caesium zirconate (Cs2ZrO3) (space group Cmcm) | HISS | computed largest spacing between adjacent energy levels near the Fermi level: 6.181 eV | computed E_LUMO − E_HOMO: 6.181 eV
Ti3Pd3Si2Ge (space group P-6) | PET-MAD-S 1.6 (machine-learned potential) | mean atomic volume: 15 Å^3/atom
Zr2AuAg (space group I4/mmm), (100) surface, 6.3 Å film | EAM (force field) | specific surface energy: 1.3 J/m^2
AgZnGaTe3 (space group P1) | DD-RSH-CAM | computed E_gap: 1.1 eV
CdHgZn2Se4 (space group Pm), neutral selenium-site vacancy (next to 2 Cd, 1 Hg and 1 Zn), 32-atom host supercell, chemical potentials taken from the elemental phases | PBEsol | defect formation energy: 1.4 eV
Sr3As2 (space group Immm) | PBEsol (remark: without LO-TO splitting) | highest phonon wavenumber at q = 0 (without LO–TO splitting): 157 cm⁻¹
LaAuGe (space group P-6m2), indium dopant on a germanium site, substituted fraction x = 1/12 | r2SCAN | lattice constant a: 4.479 Å | length of lattice vector c: 4.194 Å | ⟨dNN⟩ (dopant site, 3-fold coordination): 2.684 Å | relative change in volume per atom: 0.599 %
SrPtTeO6 (space group P312), (11-20) surface, 7.9 Å film | MACE-MPA-0 (machine-learned potential) | specific surface energy: 1.3 J/m^2
Ca4FeO5 (space group I4/m), (100) surface plane, film 3.7 angstroms in thickness | PBEsol | electron affinity: 2.3 eV
Ga8P4AsNSb2 (space group Cm) | PET-OMat-S (machine-learned potential) | G_Hill: 32.16 GPa | polycrystalline Young's modulus (Hill): 82.48 GPa | highest phonon frequency at q = 0 for the cell used in the calculation: 504.2 cm⁻¹ | mixing energy relative to Ga4P2AsSb and Ga4P2NSb in the P3m1 structure: -5.034 meV atom⁻¹ | Poisson's ratio νH in the Hill approximation: 0.282 | theoretical Vickers hardness (Hv, empirical model): 4.857 GPa
HfZrAg (space group P4/mmm), (110) surface plane, film 6.8 angstroms in thickness | r2SCAN | specific surface energy: 2.0 J/m^2
Sr2Sb2Te (space group I4/mmm), (101) surface plane, film 16.6 angstroms in thickness | r2SCAN | mean nearest-neighbor separation: 3.174 Å | separation of the film's two opposite outermost atomic planes: 15.39 Å | smallest interatomic separation: 2.913 Å